First-principles data

Within B2GP-PLYP-D3(BJ)//ωB97X-D3(BJ), gaseous Ru(OMe)2 (name: dimethoxoruthenium) is found to have a quintet-to-triplet electronic energy change of 0.43 eV.

Within HSE06 hybrid DFT, Er on C's site in 4H-SiC (P63mc) (on the 2a site with 4 Si neighbours at a mean 1.89 Å, with the pure elements as reservoirs) (remark: the guest's 4f shell is frozen; not checked against measurements) is found to have a defect formation energy at mid-gap of 9.31 eV, an equilibrium charge state for a mid-gap Fermi level of 2 e, an E_form at the VBM (q = +4) of 4.48 eV, an E_form at the VBM (q = +3) of 4.98 eV, an E_form at the VBM (q = +2) of 6.17 eV and an E_form at the VBM (q = +1) of 8.10 eV.

the gas-phase dissociative ionization e⁻ + LaCl3(NCMe) → LaCl2(NCMe) + Cl⁺ + 2 e⁻ (NCMe: acetonitrile) was studied in ωB97M-V//ωB97X-D3(BJ) (remark: not checked against measurements), where its minimum energy thermochemically required for the reaction at 0 K equals 18.11 eV.

an isolated pair of neutral Be and I atoms (lowest electronic state found, spin-unrestricted) was studied in scalar-relativistic r2SCAN, where its number of unpaired electrons (n_α − n_β) at r = 1.6 Å equals 1, its number of unpaired electrons (n_α − n_β) at r = 1.8 Å equals 1 and its number of unpaired electrons (n_α − n_β) at r = 2 Å equals 1.

Within optB88-vdW//r2SCAN+rVV10, the reaction O-H* + HfI4 → O-HfI3* + HI on H/O/TiN(111) with a full O layer on the next-layer N sites and an H:O ratio of 1:3, H sitting on O (0.93 nm² supercell) (remark: r2SCAN+rVV10 missed its lab check on barriers) is found to have an E_a from the adsorbed state of 0.64 eV and a transition-state energy relative to the separated reactants of -0.84 eV.

The etch step Cl2(g) → 2 Cl (each on 1 Co and 1 Si) (Cl2 breaking its Cl-Cl bond) on bare CoSi2(111), ending in a Si-Co-Si trilayer (1.10 nm² cell) was studied in r2SCAN+rVV10 (remark: not checked against measurements; no saddle was found; the barrier from the intact adsorbed state is unknown), where its barrier height measured from the initial state of the reaction path equals 0.00 eV.

cobalt interstitial in amorphous Al₂O₃ (ε_F = E_g/2, referenced to the VBM) was studied in HSE06 on r2SCAN geometries (remark: not checked against measurements; a learned potential made the glass), where its minimum-energy charge state q equals 2 e.

The band of the bend of NH bonded to two Si (one mode per cell) at the reacting site after the step N-H* + Hf(OMe)4 → N-Hf(OMe)3* + MeOH on β-Si3N4(0001) with 6.0 NH2 and 6.0 NH per nm² (1.5 nm² cell) was studied in rev-vdW-DF2 (remark: such values missed their lab check in r2SCAN+rVV10; the product may have lower forms), where its band position (harmonic approximation) equals 1132 1/cm.

Within r2SCAN meta-GGA, carbon (Fd3̄m) (constant hydrostatic P = 8 GPa, tension ∥ [100], other σ_ij relaxed, σ and ε referenced to the state under P alone) is found to have an interatomic distance for the most elongated C–C neighbor pair under 27.5% tensile strain of 1.690 Å, an interatomic distance for the most elongated C–C neighbor pair under 30% tensile strain of 1.708 Å, an interatomic distance for the most elongated C–C neighbor pair under 32.5% tensile strain of 1.726 Å, an interatomic distance for the most elongated C–C neighbor pair under 35% tensile strain of 1.745 Å, an interatomic distance for the most elongated C–C neighbor pair under 37.5% tensile strain of 1.764 Å and an interatomic distance for the most elongated C–C neighbor pair under 40% tensile strain of 1.784 Å.

the reaction Ir(SiH₃)(CO)₃⁺(g) → Ir(CO)₃(g) + SiH₃⁺(g) was studied in ωB97M-V//ωB97X-D3(BJ) (remark: not checked against measurements), where its dissociation energy at 0 K equals 2.98 eV.

Within LDA on PBEsol geometries, aluminum atoms randomly occupying gold lattice sites in AlAu (P2₁/m) (6.0 defects per 100 lattice sites, i.e. 12% of the Au sublattice) (remark: the perfect host distorts too; a cell changed shape, which a film might not allow) is found to have a N(E_F) of 0.24 states/(eV atom).

Within r2SCAN meta-GGA, Cu in an interstitial position (Cuᵢ) in ordered PbZr₀.₅Ti₀.₅O₃ (R3m) is found to have a nearest-neighbor Cu-O distance (charge state +3) of 1.85 Å, a nearest-neighbor Cu-O distance (charge state +2) of 1.96 Å, a nearest-neighbor Cu-O distance (charge state +1) of 1.95 Å and a nearest-neighbor Cu-O distance (charge state -1) of 1.92 Å.